Simulation summary

MgCN2 in R-3m, -2% uniaxial strain along [0001] / TM / hole effective mass (harmonic mean over directions): 1.146 m_0 / energy relative to the unstrained structure: 5.061 meV atom⁻¹ / uniaxial normal stress (compression negative): -7.318 GPa
Ga2Al2PAs3 in P3m1 / GGA-PBEsol / hole effective mass (harmonic mean over directions): 0.192 m_0
CH7N7O4 in Pc, at 4 GPa / rVV10 (remark: doubtful) / hole effective mass (harmonic mean over directions): 5.269 m_0
KAlSiO4 in I-4, -1% biaxial strain in the (001) plane / optB88-vdW / hole effective mass (harmonic mean over directions): 2.371 m_0
Si2GeC3 in Cm, (100) plane strained biaxially by +0.8% / GGA-PBEsol / hole effective mass (harmonic mean over directions): 0.631 m_0 / energy relative to the unstrained structure: 2.086 meV atom⁻¹ / average in-plane normal stress (+ tensile, − compressive): 4.339 GPa
YGeTaO6 in P312, (0001) plane strained biaxially by -2% / LDA (remark: doubtful) / hole effective mass (harmonic mean over directions): 2.084 m_0
Al3GaSe6 in Cm, (001) plane strained biaxially by -1.5% / GGA-PBEsol / hole effective mass (harmonic mean over directions): 0.413 m_0 / energy relative to the unstrained structure: 2.769 meV atom⁻¹ / average in-plane normal stress (+ tensile, − compressive): -0.960 GPa
Ti5Pt4NiGe5 in R3m, at 1.5 GPa / r²SCAN / hole effective mass (harmonic mean over directions): 0.740 m_0
MgZn5S6 in C222, -3% uniaxial deformation along [001] / mTASK / hole effective mass (harmonic mean over directions): 0.551 m_0 / median photon energy of the optical transitions: 8.572 eV
CrGaB2O6 in R-3, +0.75% uniaxial deformation along [0001] / AK13 (remark: doubtful) / hole effective mass (harmonic mean over directions): 3.420 m_0
TlInF2 in Amm2 / LDA / hole effective mass (harmonic mean over directions): 0.522 m_0
MgPbZn2Te4 in Amm2 / r²SCAN / hole effective mass (harmonic mean over directions): 0.485 m_0
Ge3Si3N8 in R3, -3% uniaxial deformation along [0001] / GLLB-SC / hole effective mass (harmonic mean over directions): 1.573 m_0
Nb2CoIrSi2 in P-4m2 / GGA-PBEsol / hole effective mass (harmonic mean over directions): 0.425 m_0
In2CS in P-4m2 / rMGGAC / hole effective mass (harmonic mean over directions): 0.256 m_0
Cd3STe2 in Imm2, on the lattice of Hg3STe2 / r²SCAN / hole effective mass (harmonic mean over directions): 0.231 m_0
NaMgAsO4 in I-4 / r²SCAN (remark: doubtful) / hole effective mass (harmonic mean over directions): 5.910 m_0
C25H23NO in C2 / r2SCAN+D3(BJ) / hole effective mass (harmonic mean over directions): 4.011 m_0
CsRb2BiO4 in I-42m / r²SCAN (remark: doubtful) / hole effective mass (harmonic mean over directions): 4.047 m_0
Ag2VPO6 in C2/m, (100) plane strained biaxially by +2% / GLLB-SC (remark: doubtful) / hole effective mass (harmonic mean over directions): 4.428 m_0
InTaO4 in Cmcm, -0.8% biaxial strain in the (001) plane / GGA-PBEsol / hole effective mass (harmonic mean over directions): 1.448 m_0 / energy relative to the unstrained structure: 0.940 meV atom⁻¹ / average in-plane normal stress (+ tensile, − compressive): -1.270 GPa
Sr2YNbO6 in P21/c, at 8 GPa / GGA-PBEsol (remark: doubtful) / hole effective mass (harmonic mean over directions): 3.220 m_0
Cd3Zn2Se4Te in R3m / r²SCAN / hole effective mass (harmonic mean over directions): 0.266 m_0 / modulus of rigidity (Hill average): 18.27 GPa / Young's modulus (Voigt–Reuss–Hill average): 49.05 GPa / C11: 78.06 GPa / C12: 37.05 GPa
CaSn3Zn2O6 in Cmm2 / r2SCAN+D3(BJ) / hole effective mass (harmonic mean over directions): 0.627 m_0